PET-OMAD-S (machine-learned potential) gives Pt3Cu4 (C2/m, monoclinic) (remark: without LO-TO splitting) a maximum zone-center phonon frequency (no LO-TO splitting) of 230 1/cm.